DFT results

Compound, Space group, Case, Theory, Remark, Result
wurtzite CdSe, P63mc, interstitial N, DD-RSH-CAM, -, nearest-neighbor N-Se distance (charge state +2) 1.83 Å; nearest-neighbor N-Se distance (charge state +1) 1.72 Å; nearest-neighbor N-Se distance (charge state 0) 1.82 Å; nearest-neighbor N-Se distance (charge state -1) 1.89 Å
clean Si0.25Ge0.75(001)-2×1, -, "band of the antisymmetric Si-H stretch of SiH2 bonded to two Si (one mode per cell) at the reacting site after the step Si2H6(g) → Si2H5* + H* (at the two atoms of one dimer (bare Si and bare Si)), 2.5 nm² cell", DFT-PBEsol, "not checked against measurements; the product may have lower forms; rough, from few k-points", IR intensity per cell summed over both in-plane directions 94 km/mol
Si impurity at the Σ5 (310)[001] symmetric tilt grain boundary in face-centered cubic Rh, -, one solute per 0.91 nm² of boundary area, RPBE, the same calculation in r2SCAN missed its lab check, segregation energy at the preferred site with respect to the substitutional position in bulk Rh (negative = exothermic) -0.66 eV
Si-site S at the (101) twin boundary in the C54 phase of TiSi2, -, "Γ = 1/0.80 atoms/nm², orthorhombic axes labelled so that a < b < c", DFT-PBEsol, not checked against measurements, "Rice-Wang ΔW_sep per solute, most favorable free-surface site on either side of the fracture (< 0 embrittling) -1.59 eV"
amorphous In-Ga-Zn oxide (In:Ga:Zn = 2:1:1), -, "H atom (neighbours In at 1.86 Å (which has 4 O), Zn at 1.94 Å (3 O), In at 2.28 Å (5 O); nearest O at 2.55 and 2.58 Å) at an O vacancy holding two H (charge 0; as two H on metals; the missing O was bonded to 3 In and 1 Zn; nearest metals In at 2.0 Å, In at 2.2 Å, In at 2.3 Å, Zn at 3.1 Å and Ga at 3.6 Å)", DFT-r2SCAN, "such values missed their lab check, which had only other elements; a learned potential made the glass", ²H quadrupole coupling C_Q (eQV_zz/h) 0.051 MHz; ηQ 0.29
gas-phase dissociative electron attachment e⁻ + PHEt → PH⁻ + C2H5, -, -, r2SCAN-D4//ωB97X-D3(BJ), not checked against measurements, thermochemical threshold at 0 K 1.60 eV
aqueous Si–N bond cleavage in Si(OH)3-N(SiH3)2 (Si3N4 cluster model) by H2O with the assistance of HF, -, "with 3 extra explicit water molecules and 1 M etchant, via an associative route", r2SCAN-D4/SMD//B3LYP-D4, this method missed its lab check; ωB97M-V's Si-N barriers are far below those from measured etch rates, "activation free energy at 25 °C (largest rise from the reactants or any earlier minimum) 77.3 kJ mol⁻¹; log10 k (Eyring, per bond, k in s⁻¹, 25 °C, 1 M etchant) -0.7"
gaseous BH2(NMe2), -, name: (dimethylamino)borane, binary-encounter-Bethe (BEB) theory on Hartree-Fock orbitals with an ωB97M-V threshold, not checked against measurements, total cross section for ionization by electron impact at 10 eV 0.0481 Å²; total cross section for ionization by electron impact at 12 eV 0.317 Å²; total cross section for ionization by electron impact at 15 eV 1.02 Å²; total cross section for ionization by electron impact at 20 eV 3.13 Å²; total cross section for ionization by electron impact at 30 eV 6.50 Å²; total cross section for ionization by electron impact at 50 eV 9.35 Å²